Calculated properties

crystal  case  method  result
C2H6 adsorbed on a freestanding graphene sheet  non-dissociative adsorption, θ = 0.77 nm⁻²  r2SCAN+rVV10  net Bader charge on the adsorbate 0.00 e; work function change on adsorption 0.00 eV
EtSH adsorbed on hydroxylated monoclinic HfO2(-111), with 2.3 terminal OH, 2.3 bridging OH and 2.3 H2O per nm²  coverage 0.76 per nm², intact  r2SCAN+rVV10  net Bader charge on the adsorbate 0.06 e; vacuum level shift on adsorption -0.36 eV
SiCl2F adsorbed on Si-terminated TaSi2(10-12)  -  rev-vdW-DF2  net Bader charge on the adsorbate -0.46 e; work function change on adsorption (one adsorbate per 1.53 nm²) 0.58 eV; highest harmonic wavenumber of the adsorbate 806 cm-1
CH2C(O)CHC(C)O_ads on molybdenum (321)  -  rev-vdW-DF2  net Bader charge on the adsorbate -2.49 e; work function change on adsorption (one adsorbate per 1.11 nm²) -0.09 eV; highest harmonic wavenumber of the adsorbate 3062 cm-1